When a thin (101)-oriented layer of AgSr$_2$ (thickness of about 10 Å, with substitution of the outermost Sr by Ba) is calculated with DFT-PBEsol, the work function is 2.42 eV.
We ran DFT-PBEsol on the (0 1 0) surface plane of monoclinic RuSc$_2$GeSi (C2/m) (film thickness 6.1 Å) and found that its work function is 4.05 eV.
We ran DFT-r2SCAN on the (11-20) surface plane of rhombohedral ordered ScTe$_{0.5}$Se$_{0.5}$ (R-3m) (film thickness 13.8 Å) and found that its work function is 3.20 eV.
We ran DFT-r2SCAN on the (110) surface of PaO2 (Fm-3m) (9.5 Å film) and found that its work function is 2.13 eV.
When a (0001) film of Ru2Co5 (about 14 Å thick ({111} on the underlying cubic axes), with Ir for the outermost Ru) is calculated with HISS (remark: doubtful), the work function is 5.52 eV.
When the (0001) surface plane of rhombohedral W$_3$Ti (R-3m) (film thickness 4.6 Å) is calculated with DFT-PBEsol, the work function is 3.73 eV.
When the (1 1 0) surface plane of tetragonal Al$_3$NiRu$_2$ (P4/mmm) (film thickness 8.4 Å) is calculated with DFT-PBEsol, the work function is 4.90 eV.
When the (0 1 0) surface plane of orthorhombic RuB (Immm) (film thickness 12.3 Å) is calculated with DFT (LDA), the work function is 5.75 eV.
We ran DFT-r2SCAN on the (0 0 1) surface plane of monoclinic AlInAu$_3$ (P2$_1$/m) (film thickness 16.1 Å) and found that its work function is 4.09 eV.
We ran DFT (LDA) on a sheet of orthorhombic CuGeO3 (Pmma) (2 layers) (remark: not the ground state; doubtful) and found that its work function is 6.73 eV.
We ran HISS on the (0 0 1) surface plane of monoclinic Sn$_2$Au$_2$Pd (C2/c) (film thickness 13.1 Å) and found that its work function is 4.61 eV.
We ran MS0 on the (0 0 1) surface plane of orthorhombic Sn$_2$RuY (Cmcm) (film thickness 11.0 Å) and found that its work function is 4.05 eV.
When the (110) surface of W2Mo3 (I4/mmm) (8.9 Å film) is calculated with DFT-PBEsol, the work function is 4.81 eV.
When the (0 1 0) surface plane of orthorhombic Ni$_2$Ti$_2$GeSi (Pmc2$_1$) (film thickness 21.1 Å) is calculated with DFT-PBEsol, the work function is 3.99 eV.
We ran r2SCAN+rVV10 on the (10-10) surface plane of trigonal Zr$_6$CO$_2$ (P-31m) (film thickness 9.7 Å) and found that its work function is 3.17 eV.
We ran r2SCAN+SOC on the (1 0 1) surface plane of tetragonal RhNb$_2$ (I4/mcm) (film thickness 4.0 Å) and found that its work function is 4.12 eV.
When the (1 0 1) surface plane of tetragonal HfSc$_2$P$_2$ (P4/mbm) (film thickness 12.7 Å) is calculated with DFT-PBEsol, the work function is 3.66 eV.
When the (10-10) surface plane of rhombohedral BiMg$_5$ (R32) (film thickness 8.0 Å) is calculated with r2SCAN+D3(BJ)-ATM, the work function is 3.44 eV.
When the (110) surface of Mo2RhNi (Pmmm) (11.0 Å film) is calculated with TASK, the work function is 4.54 eV.
When the (10-11) surface plane of rhombohedral Cu$_7$Nb$_6$ (R-3m) (film thickness 8.4 Å) is calculated with DFT-PBEsol, the work function is 4.05 eV.
When the (1 1 1) surface plane of cubic Rh$_6$Mn$_2$B (Fm-3m) (film thickness 13.4 Å) is calculated with DFT-PBEsol, the work function is 5.08 eV.
When the (1 1 0) surface plane of tetragonal ordered W$_{0.5}$Mo$_{0.5}$Pt$_2$ (P4/mmm) (film thickness 3.9 Å) is calculated with DFT-PBEsol, the work function is 5.15 eV.
When a thin (0001)-oriented layer of CoRh$_2$ (approximately 13 Å thick, {111} in cubic notation, with silver replacing the outermost rhodium) is calculated with MS-PBEl, the work function is 4.75 eV.
We ran DFT-HSE06 on the (0 0 1) surface plane of cubic HgPd (P2$_1$3) (film thickness 10.4 Å) and found that its work function is 4.54 eV.